DFT results

Ca2MgBiN (P4/mmm) | r2SCAN | single-axis rms displacement u_rms (Ca, 0 K): 0.050 Å | single-axis rms displacement u_rms (Mg, 0 K): 0.064 Å | single-axis rms displacement u_rms (Bi, 0 K): 0.034 Å | single-axis rms displacement u_rms (N, 0 K): 0.059 Å
Bi2Ge2Te5 (R3m) | r2SCAN+rVV10 | vibrational Helmholtz free energy at 50 K: 16 meV atom⁻¹ | vibrational Helmholtz free energy at 100 K: 7 meV atom⁻¹ | vibrational Helmholtz free energy at 200 K: -25 meV atom⁻¹ | vibrational Helmholtz free energy at 298 K: -69 meV atom⁻¹ | vibrational Helmholtz free energy at 600 K: -248 meV atom⁻¹ | vibrational Helmholtz free energy at 1000 K: -545 meV atom⁻¹
Ca2MnAs2 (Cmc2_1) | r2SCAN and PBEsol+U | largest longitudinal piezoelectric stress constant: 0.51 C m⁻² | effective d_33 along the optimum direction: 11.8 pC/N | largest piezoelectric shear constant d: 18.3 pC/N | hydrostatic charge coefficient d_h (absolute value): 2.9 pC/N | longitudinal g_max: 79.5 mV m/N | largest squared thickness coupling factor: 2.7 %
Ba3Al2Ge2 (Immm) | r2SCAN | vibrational Helmholtz free energy at 50 K: 23 meV atom⁻¹ | vibrational Helmholtz free energy at 100 K: 17 meV atom⁻¹ | vibrational Helmholtz free energy at 200 K: -9 meV atom⁻¹ | vibrational Helmholtz free energy at 298 K: -47 meV atom⁻¹ | vibrational Helmholtz free energy at 600 K: -205 meV atom⁻¹ | vibrational Helmholtz free energy at 1000 K: -475 meV atom⁻¹